{"formula": "bare Ge(100) surface with buckled (asymmetric) dimers ordered p(2×2)", "case": "reaction SiH3* → SiH2* + H* (further dissociation; following SiH3(NiPr2) → SiH3* + NiPr2*; the grafted Si is bonded to one Ge of the surface), 1.28 nm² supercell", "xc": "transition-state theory on HSE06-D3(BJ)//r²SCAN+rVV10", "remark": "not checked against measurements; a lower path may exist; a spin crossing wasn't calculated; a structure isn't fully relaxed", "log10 of the rate coefficient for crossing the barrier, in s⁻¹, at 100 °C": -5.7, "log10 of the rate coefficient for crossing the barrier, in s⁻¹, at 200 °C": -1.7, "log10 of the rate coefficient for crossing the barrier, in s⁻¹, at 300 °C": 0.9, "log10 of the rate coefficient for crossing the barrier, in s⁻¹, at 400 °C": 2.8}
{"formula": "Zn₂SnO₄ (P₄₁₂₂) with 6.25% of the Zn sites occupied by In (1.5×10²¹ cm⁻³)", "case": "neutral impurity under periodic boundary conditions, site surrounded by 6 O, site-symmetry group 2, cell held at the undoped r2SCAN lattice, without spin-orbit coupling", "xc": "LAK on r²SCAN geometries", "remark": "the same calculation in HSE06 missed its lab check; another form is close in energy, and other methods may prefer it", "optical effective mass along the c axis (undoped host, rigid bands, same electron concentration) [m_e]": 0.460, "optical mass tensor component normal to c for undoped host bands rigidly filled to the same electron density [m_e]": 0.470}
{"formula": "reaction Mo(N(CH3)2)4(g) + 24/13 SiH4(g) → Mo(s) + 24/13 SiH3N(CH3)2(g) + 24/13 HN(CH3)2(g) + 4/13 C2H6(g) + 2/13 N2(g)", "xc": "RPBE//rev-vdW-DF2", "remark": "this method missed its lab check, putting depositions too far uphill", "reaction energy from total electronic energies [eV]": -2.45, "free energy of reaction, ΔGr, at 200 °C and a partial pressure of 1 bar for each gas [eV]": -3.38, "free energy of reaction, ΔGr, at 300 °C and a partial pressure of 1 bar for each gas [eV]": -3.61, "free energy of reaction, ΔGr, at 400 °C and a partial pressure of 1 bar for each gas [eV]": -3.83}
{"formula": "gas-phase dissociative ionization e⁻ + Ru(vtms)(CO)3 → Ru(vtms)(CO)2 + CO⁺ + 2 e⁻", "case": "vtms: vinyltrimethylsilane", "xc": "B2GP-PLYP-D3(BJ)//ωB97X-D3(BJ)", "remark": "not checked against measurements", "thermodynamic threshold energy at 0 K [eV]": 15.41}
{"formula": "polar orthorhombic (Pca21) Hf0.5Zr0.5O2 with Sn on 6.25% of the cation sites", "case": "clamped to the polar phase's (111) plane at -2% biaxial strain, in its own lowest orientation, one quasi-random Hf15Zr15Sn2O64 cell", "xc": "HSE06 on r²SCAN+rVV10 geometries", "remark": "not checked against measurements", "energy of the highest filled state with respect to the polar Pca2_1 film's, with the anions as the alignment reference [eV]": 0.00, "E_CBM − E_CBM(polar Pca21 film), aligned at the anions [eV]": 0.00}
{"formula": "clean Ru(0001)", "case": "band of the rock of CH3 bonded to C (the 3rd highest in wavenumber of 4 such; 2 modes per cell) at the reacting site after the step AlMe2(OiPr) → AlMe(OiPr)* + Me*, 1.0 nm² surface cell", "xc": "r²SCAN+rVV10", "remark": "such values missed their lab check in r2SCAN+rVV10; the product may have lower forms", "intensity-weighted band center in the harmonic approximation [cm-1]": 908, "harmonic wavenumber with deuterium substituted for hydrogen [cm-1]": 690}
{"formula": "HfSiO₄", "sg": "I4₁/amd, no. 141", "case": "pair made of antisite Si on the Hf sublattice and a Hf-site vacancy, -1 charge state, S = 1/2, symmetry close to C1", "xc": "r²SCAN on HSE06 geometries", "spin population summed over all Hf atoms [electrons]": -0.01, "spin population summed over all O atoms [electrons]": 1.02, "spin population summed over all Si atoms [electrons]": -0.01}
{"formula": "OH-terminated anatase TiO₂(001) (4.7 terminal OH nm⁻²)", "case": "surface O atom (bonded to H and Ti, and to Hf of the adsorbate; 0.5 Å above the adsorbate-free surface's top heavy atom) beside intact adsorbed HfI4, adsorbate coverage of 0.78 per nm²", "xc": "HSE06 ΔSCF on r²SCAN+rVV10 geometries", "remark": "its lab check passed, but had no case like this; the real surface's full reconstruction is left out", "binding energy Eb of the oxygen 1s level with respect to the vacuum level of the surface without adsorbates (calibrated to one measured line) [eV]": 537.63, "O 1s BE shift from the substrate signal [eV]": 1.87}
{"formula": "SiH₄* → SiH₃* + H* on NiSi(111), Ni/Si termination, 1.9 OCH(CH3)CH2NMe2 per nm² precoverage", "case": "1.54 nm² cell, dmap: 1-dimethylamino-2-propoxide", "xc": "harmonic transition-state theory on r²SCAN+rVV10//rev-vdW-DF2", "remark": "the same calculation in rev-vdW-DF2 missed its lab check on clean surfaces' barriers; an adsorbed state may be short-lived; the layer has a lower arrangement that the search missed", "log10 of the rate constant of the forward reaction in s⁻¹ at 200 °C": 7.8, "log10 of the rate constant of the forward reaction in s⁻¹ at 300 °C": 8.6, "log10 of the rate constant of the forward reaction in s⁻¹ at 400 °C": 9.2}
{"formula": "amorphous InGaZnO₄ with 6.9 OH/nm²", "case": "band of the O-H stretch of weakly hydrogen-bonded OH bonded to two Zn (the lower in wavenumber of 2 such; one mode per cell) at the reacting site before the step O-MoO2Cl* + H2O → O-MoO2(OH)* + HCl (earlier: MoO2Cl2 binds at O-H and loses Cl as HCl), 1.2 nm² surface cell", "xc": "PBEsol", "remark": "not checked against measurements; one small patch, and a learned potential made the glass", "IR intensity per cell from the dynamic dipole normal to the surface [km/mol]": 6.8}
{"formula": "lone Co adatom on the In-alloyed Al(111) surface, with In in 25% of top-layer sites", "xc": "transition-state theory on PBEsol with r²SCAN+rVV10's prefactor", "remark": "not checked against measurements; the adatom is metastable, as it's lower once it enters or rearranges the surface; functionals disagree on its spin; the added element's arrangement is assumed", "single-path hopping rate in the most favourable direction at 25 °C [s⁻¹]": 0.73, "single-path hopping rate in the most favourable direction at 100 °C [s⁻¹]": 260, "single-path hopping rate in the most favourable direction at 250 °C [s⁻¹]": 210000, "single-path hopping rate in the most favourable direction at 400 °C [s⁻¹]": 8.5e+06}
{"formula": "Ge–Si bond cleavage in Ge(SiH₃)₃-SiH₃ (a cluster model of SiGe) by NH₂O⁻ in aqueous solution", "case": "explicit solvation by 3 further H2O, 1 mol dm⁻³ etchant, direct mechanism involving no adduct, as an alternative to the lowest route found", "xc": "PBE0-D3(BJ)/SMD//B3LYP-D4", "remark": "this method missed its lab check; ωB97M-V's barriers for Ge and SiGe are far above those from measured etch rates", "Gibbs energy of activation at 25 °C taken as the largest increase from the reactants or any preceding minimum [kJ/mol]": 156.1}
{"formula": "aqueous reaction Ti(OSiH₃)₂(OH)-OSiH₃ + H₃PO₄ (Ti–O cleavage, Ti silicate cluster model)", "case": "explicit solvation by 3 further H2O, 1 mol dm⁻³ etchant, mechanism in which the metal first coordinates the new ligand", "xc": "LC-ωPBE-D3(BJ)/SMD//B3LYP-D4", "remark": "this method missed its lab check; no saddle was found, so a constrained structure stands in for it; includes the metal's uptake of water; the metal may hold too few waters; forms with a further bridge, which can be much lower, were left out", "Gibbs free energy of TS3 (Ti-O bond cleavage) relative to the separated reactants at 25 °C [kJ/mol]": 17.7}
{"formula": "O vacancy that has trapped two H in amorphous In–Zn oxide of composition In:Zn = 1:2", "xc": "r²SCAN", "remark": "a learned potential made the glass; not checked against measurements; the RPA puts such levels lower in energy", "σ[ε(+2/0)], site-to-site [eV]": 0.18}
{"formula": "SiH3SiH2 adsorbed on Si-terminated IrSi(011) (axes b < a < c) precovered with 4.4 PF3 per nm²", "case": "supercell area of 1.57 nm²", "xc": "r²SCAN+rVV10//rev-vdW-DF2", "remark": "the same calculation in rev-vdW-DF2 missed its lab check on clean surfaces; the surface itself rearranges; a bond is so stretched that an adsorbate may be little more than its pieces", "formation energy w.r.t. SiH₄(g) + H₂(g) [eV]": -0.89}
{"formula": "Mo(CO)₆ on N(CH₃)₂-precovered (3.6 nm⁻²) Si-terminated tetragonal MoSi₂(112)", "case": "supercell area of 1.65 nm²", "xc": "RPBE//rev-vdW-DF2", "remark": "the same calculation in rev-vdW-DF2 missed its lab check on clean surfaces; an adsorbed state may be short-lived; it binds differently on the clean surface", "ΔΔE_ads vs. clean surface (positive = weaker binding) [eV]": -0.72}
{"formula": "2H-AlN", "case": "pair made of a C-for-N substitution and a C-for-N substitution, Cs-symmetric defect, net charge +3", "xc": "r²SCAN", "d(C–C) at the defect [Å]": 1.347, "total spin magnetic moment [Bohr magnetons]": 1}
{"formula": "an adlayer of CH3 on Al/Cu-terminated θ-CuAl2(101)", "case": "1.41 nm² cell", "xc": "rev-vdW-DF2", "Φ at 0.7 adsorbates per nm² [eV]": 4.54, "q_Bader per adsorbate (average, 0.7 nm⁻²) [e]": -0.68, "Φ at 2.8 adsorbates per nm² [eV]": 4.31, "q_Bader per adsorbate (average, 2.8 nm⁻²) [e]": -0.68, "Φ at 4.3 adsorbates per nm² [eV]": 4.09, "q_Bader per adsorbate (average, 4.3 nm⁻²) [e]": -0.68}
{"formula": "the gas-phase dissociation Nb(tBu)F4 → NbF4 + tBu", "xc": "ωB97M-V//ωB97X-D3(BJ)", "remark": "not checked against measurements", "BDE(0 K) [eV]": 1.96}
{"formula": "W", "sg": "Im-3m", "case": "Ir on W's site at the ⟨100⟩ edge dislocation, Burgers vector ⟨100⟩, line along ⟨011⟩, glide plane (011), one defect per 8.9 Å of line", "xc": "RPBE on PBEsol geometries", "remark": "the same calculation in r2SCAN missed its lab check", "defect–dislocation interaction energy, with attraction counted as positive [eV]": 1.89}
{"formula": "the reaction Ti(CH3)Cl3* → Ti(CH2)Cl3* + H* on Si-terminated C54-TiSi2(111) precovered with 8.8 CH3 per nm²", "case": "1.36 nm² cell", "xc": "harmonic transition-state theory on optB88-vdW//rev-vdW-DF2", "remark": "the same calculation in rev-vdW-DF2 missed its lab check on clean surfaces' barriers; the surface itself rearranges; the layer rearranges into a higher form than its reference, and a lower one may exist; may include a further rebuilding of the surface; may be too fast, as any rise to the separated fragments isn't counted", "log₁₀ of the reaction probability per gas-surface collision at 300 °C, without blocking by the layer": -20.5}
{"formula": "In₂O₃ in the amorphous state", "case": "O atom (bonded to 4 In; 3.32 Å from the defect) at interstitial H (charge +1; as a hydroxyl; nearest metals In at 2.6 Å, In at 2.6 Å, In at 2.6 Å, In at 2.7 Å and In at 2.8 Å)", "xc": "HSE06 on r²SCAN geometries", "remark": "such values missed their lab check; a learned potential made the glass", "¹⁷O quadrupolar coupling constant C_Q [MHz]": 1.99}
{"formula": "aqueous conversion of [Ca(C6H4O2)(OH)(H2O)5]⁻ (distorted dodecahedral, singlet, ligand bound by 2 phenolic O) to [Ca(C6H4O2)(OH)(H2O)4]⁻ (capped trigonal prismatic, singlet, ligand bound by 2 phenolic O)", "case": "balanced by liquid water; ligand, in any protonation state: catecholate", "xc": "ωB97M-V/SMD//B3LYP-D4 with no outer waters", "remark": "not checked against measurements", "standard Gibbs energy change (ΔG°, 25 °C) [kJ/mol]": 1.7}
{"formula": "amorphous In-Ga-Zn oxide (In:Ga:Zn = 1:2:1)", "case": "Ga atom (bonded to 5 O; 3.90 Å from the defect) at an O vacancy (charge +2; the missing O was bonded to 1 In and 3 Ga; nearest metals In at 2.0 Å, Ga at 2.3 Å, Ga at 2.3 Å, Ga at 2.6 Å and Ga at 3.4 Å)", "xc": "r²SCAN", "remark": "such values missed their lab check; a learned potential made the glass; includes a lasting rearrangement of the glass", "⁷¹Ga quadrupole coupling constant (C_Q) [MHz]": 12.6, "electric-field-gradient (EFG) asymmetry η": 0.88}
{"formula": "an α-In2Se3-type monolayer of In2Te3", "case": "relaxed from a polar start, fourfold metal below and sixfold above", "xc": "r²SCAN+rVV10", "remark": "not checked against measurements", "VBM with respect to the top-side vacuum level (at 0.29 of the way from Γ to M) [eV]": -5.798, "EC(M) − E_vac,top [eV]": -4.786}
{"formula": "charge-compensated Lu-doped tetragonal HfO₂ (P42/nmc) with Lu on 6.25% of cation sites and vacancies on 1.56% of O sites", "case": "epitaxially strained to the (111) plane of the polar phase at +2% biaxial strain, in its own lowest-energy orientation, single Hf₃₀Lu₂O₆₃ SQS", "xc": "HSE06 on r²SCAN+rVV10 geometries", "remark": "not checked against measurements; the tetragonal cell is distorted, and is tetragonal only on average", "theoretical band-gap energy (counting any defect levels) [eV]": 5.91}
{"formula": "the reaction Si3H8* → SiH3SiH2SiH2* + H* on Si-terminated Mo3Si(110) precovered with 8.9 Si per nm²", "case": "1.35 nm² cell", "xc": "harmonic transition-state theory on optB88-vdW//rev-vdW-DF2", "remark": "the same calculation in rev-vdW-DF2 missed its lab check on clean surfaces' barriers", "log10 of the rate constant of the forward reaction in s⁻¹ at 200 °C": 5.8, "log10 of the rate constant of the forward reaction in s⁻¹ at 300 °C": 6.7, "log10 of the rate constant of the forward reaction in s⁻¹ at 400 °C": 7.4, "300 °C reverse rate constant per site at unit coverages, log10(k/s⁻¹)": 2.5, "common logarithm of the reaction probability per molecule striking the surface from the gas at 300 °C": -3.6}
{"formula": "SiO₂(101) (α-cristobalite, 4.9 single silanols/nm²)", "case": "band of the rock of CH2 bonded to C and N (mixed with the rock of CH3 bonded to C; one mode per cell) at the reacting site before the step O-Hf(NEtMe)(OH)2* + H2O → O-Hf(OH)3* + HNEtMe (earlier: Hf(NEtMe)4 binds at O-H and loses NEtMe as HNEtMe, then H2O replaces the grafted group's NEtMe with OH, releasing HNEtMe (twice)), 1.6 nm² surface cell", "xc": "r²SCAN+rVV10", "weight of the assigned motion in the band [%]": 46}
{"formula": "O vacancy near the interface of amorphous SiO₂ on monolayer MoS₂", "case": "interface 2, depth 6.5 Å into a-SiO₂, 2 silicon neighbors", "xc": "r²SCAN+rVV10", "remark": "one site in one model; one charge is only metastable; includes a wider rearrangement of the stack; the same calculation in HSE06 missed its lab check", "thermodynamic charge transition level ε(+2/0) relative to the valence band maximum of monolayer MoS₂ [eV]": -0.93}
{"formula": "amorphous In-Ga-Zn oxide (In:Ga:Zn = 3:2:1)", "case": "O atom (bonded to 1 In, 1 Ga and 2 Zn; 3.51 Å from the defect) at interstitial H (charge -1; as a hydroxyl; nearest metals Zn at 2.4 Å, Zn at 2.6 Å, Ga at 2.7 Å, In at 2.7 Å and In at 3.0 Å)", "xc": "HSE06 on r²SCAN geometries", "remark": "such values missed their lab check; a learned potential made the glass; metals trap two of the electrons, and in HSE06 such forms are almost never as stable as charge +1; includes a lasting rearrangement of the glass", "¹⁷O quadrupolar coupling constant C_Q [MHz]": -3.84}
{"formula": "the second transition state in the aqueous cleavage of the Si-H bond of SiH(SiH3)F-H (a cluster model of silicon) by F⁻", "case": "3 further explicit waters, etchant at 1 mol/L, associative path; at this point: Si-H breaks and H transfer", "xc": "ωB97M-V/SMD//B3LYP-D4", "WBI of the Si–H bond to the leaving group": 0.18, "intrinsic atomic orbital (IAO) charge on the Si center [e]": 1.25, "IAO charge on the leaving H [e]": -0.25}
{"formula": "gas-phase oxidative addition TaHCp2 + PH3 → TaH2(PH2)Cp2", "xc": "ωB97X-D3(BJ)", "Hirshfeld atomic charge on tantalum in reactant 1 [e]": 0.24, "P–H bond length (reacting bond, second reactant) [Å]": 1.42, "Mayer bond index for the P-H bond that reacts in the second reactant": 0.98, "Hirshfeld (stockholder) charge of phosphorus in the second reactant [e]": 0.02}